Simulation summary

vdW-DF3-opt2 gives monoclinic TlCr5Se8 in C2/m a Cr spin moment of 2.65 μB.